Q: What does r2SCAN meta-GGA give for sillimanite (Al2SiO5)?
A: The mass per unit volume is 3.24 g/cc, the formation energy with respect to competing phases is -2 meV atom⁻¹ and the atomisation energy per atom is 6.46 eV per atom.
In the lab, Al2SiO5 (Pnma) shows a density of 3.23 g/cm³ (sillimanite, specific gravity).

Q: What does r2SCAN+rVV10 give for ordered NaSn1.5Ge0.5As2 (R3m, rhombohedral)?
A: The mass per unit volume is 5.25 g/cc, the formation energy with respect to competing phases is 27 meV atom⁻¹, the atomisation energy per atom is 3.18 eV per atom and the DOS at E_F is 0.31 per eV per atom.

Q: What does r2SCAN+rVV10 give for Mg2Ca6Sb2Te5 (R-3m, rhombohedral)?
A: The mass per unit volume is 4.21 g/cc, the formation energy with respect to competing phases is 5 meV atom⁻¹ and the atomisation energy per atom is 3.91 eV per atom.

Q: What does GGA-PBEsol give for Zr3TiO8 (I-42m)?
A: The mass per unit volume is 5.70 g/cc.

Q: What does r2SCAN meta-GGA give for ScInB2O6 (R-3, rhombohedral)?
A: The mass per unit volume is 4.50 g/cc, the formation energy with respect to competing phases is -3 meV atom⁻¹ and the atomisation energy per atom is 6.34 eV per atom.

Task: estimate the r2SCAN meta-GGA result for Nb8Al7FeO32 (Pm, monoclinic).
Answer: mass per unit volume 4.37 g/cc, formation energy with respect to competing phases 5 meV atom⁻¹ and atomisation energy per atom 6.59 eV per atom

Task: estimate the r2SCAN+rVV10 result for ThNa2Cl6 (P42/mnm, tetragonal).
Answer: mass per unit volume 3.17 g/cc, formation energy with respect to competing phases 28 meV atom⁻¹ and atomisation energy per atom 4.20 eV per atom

Q: What does r2SCAN meta-GGA give for Zr11YLiO23 (P1, triclinic)?
A: The mass per unit volume is 5.62 g/cc and the atomisation energy per atom is 7.29 eV per atom.

Task: estimate the r2SCAN+rVV10 result for ordered Mg0.5Cd0.5BeTe2 (I-4, tetragonal).
Answer: mass per unit volume 5.00 g/cc and atomisation energy per atom 3.21 eV per atom

Q: What does r2SCAN meta-GGA give for Ni13Zr12Si11 (Pm, monoclinic)?
A: The mass per unit volume is 6.75 g/cc, the formation energy with respect to competing phases is 18 meV atom⁻¹, the atomisation energy per atom is 5.88 eV per atom and the DOS at E_F is 0.44 per eV per atom.

Q: What does r2SCAN meta-GGA give for RuSiAsP (Pmc21, orthorhombic)?
A: The mass per unit volume is 5.95 g/cc, the atomisation energy per atom is 4.64 eV per atom and the DOS at E_F is 0.123 per eV per atom.

Task: estimate the r2SCAN meta-GGA result for V48Ga15BC16 (Amm2) (no spin).
Answer: mass per unit volume 6.47 g/cc, atomisation energy per atom 5.42 eV per atom and DOS at E_F 0.556 per eV per atom

Q: What does r2SCAN meta-GGA give for TiNbC2 (R-3m)?
A: The mass per unit volume is 6.39 g/cc, the formation energy with respect to competing phases is 7 meV atom⁻¹, the atomisation energy per atom is 7.43 eV per atom and the DOS at E_F is 0.30 per eV per atom.

Q: What does r2SCAN meta-GGA give for NiBa2Ge2 (Pbcm, orthorhombic)?
A: The mass per unit volume is 5.33 g/cc, the formation energy with respect to competing phases is 64 meV atom⁻¹, the atomisation energy per atom is 3.85 eV per atom and the DOS at E_F is 0.34 per eV per atom.

Q: What does r2SCAN meta-GGA give for SnPd6Y (Fm-3m, cubic)?
A: The mass per unit volume is 10.62 g/cc, the formation energy with respect to competing phases is 12 meV atom⁻¹, the atomisation energy per atom is 4.68 eV per atom and the DOS at E_F is 0.20 per eV per atom.

Q: What does r2SCAN meta-GGA give for NiNdB (P4/nmm, tetragonal)?
A: The mass per unit volume is 6.83 g/cc, the formation energy with respect to competing phases is 49 meV atom⁻¹ and the DOS at E_F is 0.87 per eV per atom.

Task: estimate the r2SCAN+rVV10 result for Re2Ta2CrO15 (C2, monoclinic).
Answer: mass per unit volume 6.48 g/cc and atomisation energy per atom 6.10 eV per atom

Task: estimate the r2SCAN meta-GGA result for Cu2HgO4 (Pbcm).
Answer: mass per unit volume 8.09 g/cc, formation energy with respect to competing phases 28 meV atom⁻¹ and atomisation energy per atom 3.34 eV per atom

Task: estimate the r2SCAN+U result for Co4Cu3CsGe2O12 (P321, trigonal).
Answer: mass per unit volume 5.53 g/cc and formation energy with respect to competing phases 4 meV atom⁻¹

Task: estimate the r2SCAN+rVV10 result for LiRh4In5 (P4/m).
Answer: mass per unit volume 9.83 g/cc, formation energy with respect to competing phases 30 meV atom⁻¹, atomisation energy per atom 4.31 eV per atom and DOS at E_F 0.34 per eV per atom

Task: estimate the r2SCAN+rVV10 result for LiPdBi (P63/mmc).
Answer: mass per unit volume 9.33 g/cc, formation energy with respect to competing phases 25 meV atom⁻¹, atomisation energy per atom 3.30 eV per atom and DOS at E_F 0.32 per eV per atom

Q: What does r2SCAN+U give for MnKO2 (Cmcm, orthorhombic)?
A: The mass per unit volume is 3.04 g/cc and the formation energy with respect to competing phases is 49 meV atom⁻¹.

Task: estimate the r2SCAN meta-GGA result for Lu2O4 (C2/m, monoclinic).
Answer: mass per unit volume 9.47 g/cc, formation energy with respect to competing phases 25 meV atom⁻¹ and atomisation energy per atom 6.53 eV per atom

Q: What does r2SCAN meta-GGA give for ZnCa4O5 (R-3m, rhombohedral)?
A: The mass per unit volume is 3.95 g/cc, the formation energy with respect to competing phases is 53 meV atom⁻¹ and the atomisation energy per atom is 5.25 eV per atom.